At the r²SCAN level, Y₂Cu₃Zn₂ (space group C2/m, #12) shows an interband ε2 (3 eV) of 9.2 and an interband ε2 (5 eV) of 5.5.
According to r²SCAN, BaPd₂SnS₄ (space group C2, #5) has a mean Bader basin volume (Ba) of 26.9 Å³, a mean Bader basin volume (Pd) of 19.5 Å³, a mean Bader basin volume (Sn) of 16.7 Å³ and a mean Bader basin volume (S) of 25.4 Å³.
At the r²SCAN level, Cu₂InSeS₂ (space group Cc, #9) shows a formation energy of -0.50 eV per atom.
At the r²SCAN level, Sc₃Ru₄In (space group R3̄m, #166) shows a unscreened plasma energy of free electrons of 4.04 eV, a lowest plasmon of 11.72 eV, a sunlight absorbed by an opaque piece of 39 %, a daylight through a 10 nm film of 37 %, a width of hyperbolic range of 0.00 eV and a mean interband ε2 from 800 to 2500 nm of 50.